Calculated properties

Calculations on LuFe2Co3 (P6/mmm, No. 191) with DFT-PBE yield a largest site-resolved magnetic moment of 2.50 μB, a volume magnetization μ_0M of 1.27 T, a magnitude of the spin polarisation of the Fermi-level density of states of 41 % and a min(E_non-FM) − E_FM of 85 meV per magnetic atom.

With mBJ, we obtain for AgNiF3 (Cmmm, No. 65) a calculated E_g (mBJ) of 3.94 eV.

Calculations on Sc6FeHg2 (P-62m, No. 189) with DFT-PBEsol yield an enthalpy of formation of -0.3 eV/atom.

Calculations on BaMnON (P4/nmm, No. 129) (double counting: following, kelvin: 600) with PBEsol+DMFT at 600 K yield a share of the density of states projected onto magnetic ions at the poorer gap edge in dynamical mean-field theory (0 if there is no gap or a wide band sets it) of 60 %.

Calculations on Na6(C2)(CN2)2 (C2/m, No. 12) with DD-RSH-CAM yield a calculated bandgap of 7.2 eV.

Calculations on RhSn4 (P4/nbm, No. 125) with DFT-r2SCAN yield an enthalpy of formation of -0.2 eV/atom.

Calculations on Li2RuSbO6 (R-3, No. 148) with DFT-r2SCAN yield an enthalpy of formation of -1.6 eV/atom.

Calculations on Cr2SeS2 (C2/m, No. 12) with DFT-r2SCAN yield an enthalpy of formation of -0.9 eV/atom.

Calculations on UAlSi (I41md) with DFT-r2SCAN yield a largest site-resolved magnetic moment of 2.46 μB, a volume magnetization μ_0M of 0.00 T, a magnitude of the spin polarisation of the Fermi-level density of states of 0.0 % and a min(E_non-FM) − E_FM of -13 meV per magnetic atom.

Calculations on Cr2Be3B (P63/mmc) (no spin) with DFT-r2SCAN yield a compression modulus of 232 GPa.

With DFT-HSE06, we obtain for Tl2GeF6 (P-3m1, No. 164) a calculated bandgap of 6.2 eV.

Calculations on Ba2NiIrO6 (Fm-3m) with DFT-PBE yield a ρ of 7.79 g/cm3, a decomposition energy (negative if stable) of 48 meV atom⁻¹ and an energy of cohesion of 5.07 eV/atom.

Calculations on NaCdF3 (Pnma, No. 62) with DFT-r2SCAN yield a shear modulus G of 20 GPa and a modulus of elasticity in tension of 54 GPa.

Calculations on Tl2HfCl6 (Fm-3m, No. 225) with r2SCAN+rVV10 yield a shear modulus G of 11 GPa and a modulus of elasticity in tension of 28 GPa.

Calculations on Ti3NiSi8 (Amm2, No. 38) with DFT-r2SCAN yield a net spin moment of 0.0 μB/atom.

With DFT-HSE06, we obtain for AgSi2P3 (Imm2, No. 44) a calculated bandgap of 0.3 eV.